## KGaPu₂Cl₈ (No. 10)
r²SCAN+rVV10 shifted to the HSE06 gap results
E_onset (direct absorption, α = 1/μm): 3.02 eV
computed absorption threshold measured from the band-gap energy: 0.21 eV
E_onset (direct absorption, α = 10/μm): 5.30 eV
optical absorption coefficient for vertical transitions at a wavelength of 589 nm: 0.00 per μm
theoretical maximum power conversion efficiency of a 0.5 μm thick solar cell from direct absorption: 2.9 %

## Mg5RhIn2 (I4/mmm)
DFT (r2SCAN) results
formation energy from the elements: -0.2 eV atom⁻¹

## Y₃Pd₇P₄ (No. 12)
DFT (r2SCAN) results
yttrium 4d density of states at the Fermi energy per eV per yttrium atom: 0.43
palladium 4d density of states at the Fermi energy per eV per palladium atom: 0.50
phosphorus 3p density of states at the Fermi energy per eV per phosphorus atom: 0.63

## ZrTiSbAs (No. 187)
DFT (r2SCAN) results
absorption cross section per unit volume of a small sphere in water from 400 to 700 nm: 13 μm²/μm³
absorption cross section per unit volume of a small sphere in water from 700 to 1350 nm: 5.7 μm²/μm³

## Be₄B₆O₁₂Se (No. 217)
DFT (r2SCAN) results
bandgap pressure coefficient αP: 55.1 meV/GPa
computed V(dE_g/dV): -11.3 eV
computed change in the smallest direct energy gap per unit volumetric strain: -11.3 eV
bulk modulus B: 204 GPa

## Mg₂RhAl₄Ge₂ (No. 139)
DFT (r2SCAN) results
Rh–Al nearest-neighbor distance: 2.48 Å
Mg–Ge nearest-neighbor distance: 2.71 Å

## YZnAl (C2/m)
DFT (r2SCAN) results
density of states at the Fermi level: 0.45 per eV per atom

## Mg₂Rh₄AlSn (No. 123)
DFT (r2SCAN) results
shear modulus G: 96.7 GPa
Young's modulus of elasticity: 244 GPa
Poisson's ratio σ: 0.26
ρ: 8.59 g/cm³
bulk modulus B: 170 GPa
universal anisotropy factor AU: 0.03

## V₈Fe (No. 139)
DFT (r2SCAN) results
λ at the reflectance dip: 420 nm
reflectance at the dip: 53 %

## Sc₄C₂As (No. 63)
DFT (r2SCAN) results
remark: metallic, and in good metals electrons carry most of the heat
K/G: 1.49
longitudinal sound velocity vL: 7.49 km/s
vt: 4.46 km/s
average speed of sound: 4.94 km/s
ΘD: 582 K
κ_min: 1.4 W/(m K)

## Fr₂Tl₃Pb (No. 15)
DFT (r2SCAN) results
average QTAIM charge of Fr: 0.67 e
average QTAIM charge of Tl: -0.31 e
average QTAIM charge of Pb: -0.42 e

## Zr₃Cu₂Ga₄ (No. 12)
DFT (r2SCAN) results
elastic modulus c44: 86.6 GPa
elastic modulus c55: 46.9 GPa
elastic modulus c66: 98.4 GPa
elastic modulus c15: -16.1 GPa
elastic modulus c25: 15.6 GPa
elastic modulus c35: -30.9 GPa

## TiNbFe₄ (No. 216)
DFT (r2SCAN) results
remark: metallic, and in good metals electrons carry most of the heat
K/G: 1.69
longitudinal sound velocity vL: 6.14 km/s
vt: 3.53 km/s
average speed of sound: 3.92 km/s
ΘD: 491 K
κ_min: 1.3 W/(m K)

## Sc₄Se₂S (No. 65)
DFT (r2SCAN) results
width of the hyperbolic frequency range: 0.00 eV
mean imaginary part of the interband dielectric function from 800 to 2500 nm: 31

## In₂Sn (No. 166)
DFT (r2SCAN) results
computed electronic band gap Eg with SOC included: 0.00 eV

## GdNiP (No. 194)
DFT (r2SCAN) results
net magnetization: 2.4 Bohr magnetons per atom

## CuPO₃ (No. 148)
DFT (r2SCAN) results
average Bader volume of Cu: 16.4 Å^3
average Bader volume of P: 2.9 Å^3
average Bader volume of O: 16.5 Å^3

## Sc₃IrGa₃Ge₂ (No. 189)
DFT (r2SCAN) results
average Bader volume of Sc: 11.5 Å^3
average Bader volume of Ir: 24.3 Å^3
average Bader volume of Ga: 15.7 Å^3
average Bader volume of Ge: 25.0 Å^3

## CaAg3F12 (R-3c)
hybrid DFT (HSE06) results
computed Eg: 0.0 eV

## RbIn2MoF8 (C2/m)
r²SCAN+U shifted to the HSE06 gap results
computed absorption threshold measured from the band-gap energy: 0.17 eV
E_onset (direct absorption, α = 10/μm): 2.81 eV
optical absorption coefficient for vertical transitions at a wavelength of 589 nm: 0.00 per μm
theoretical maximum power conversion efficiency of a 0.5 μm thick solar cell from direct absorption: 10.8 %

## NbPd₅Zn (No. 123)
DFT (r2SCAN) results
Zn quadrupolar coupling magnitude: 4.19 MHz
highest NQR transition frequency for Zn: 1.26 MHz

## Fr₂KCdF₆ (No. 225)
DFT (r2SCAN) results
formation energy from the elements: -2.5 eV atom⁻¹

## Mn₄FeC₂ (No. 5)
DFT (r2SCAN) results
saturation magnetization: 0.57 T
degree of spin polarisation at the Fermi energy: 19 %

## SrCaGe (No. 62)
DFT (r2SCAN) results
Ca–Ge nearest-neighbor distance: 3.04 Å
Sr–Ge nearest-neighbor distance: 3.27 Å